{"formula": "tetragonal CoFe2Mn", "sg": "P4mm", "xc": "PET-OMat-S (machine-learned potential)", "elastic stiffness c44 [GPa]": 115.1, "polycrystalline Poisson's ratio ν (Hill average)": 0.221, "polycrystalline longitudinal sound velocity [km/s]": 5.534, "polycrystalline transverse sound velocity [km/s]": 3.313, "Debye temperature from elastic constants [K]": 485.2}
{"formula": "trigonal AlScIn4As5N", "sg": "P3m1", "xc": "PET-MAD-S 1.6 (machine-learned potential)", "elastic stiffness c44 [GPa]": 5.69, "highest Gamma-point phonon wavenumber of the calculated cell [1/cm]": 717.2, "enthalpy of mixing ΔH_mix from the P3m1 end members In4ScAlN6 and In4ScAlAs6 [meV atom⁻¹]": 104.0}
{"formula": "W4Ag", "sg": "I4/mmm", "xc": "MACE-MPA-0 (machine-learned potential)", "elastic stiffness c44 [GPa]": 85.74}
{"formula": "trigonal AgCoSb2", "sg": "P-3m1", "xc": "SevenNet-0 (machine-learned potential)", "elastic stiffness c44 [GPa]": 21.77, "polycrystalline Poisson's ratio ν (Hill average)": 0.382, "polycrystalline longitudinal sound velocity [km/s]": 3.943, "polycrystalline transverse sound velocity [km/s]": 1.721, "Debye temperature from elastic constants [K]": 210.4}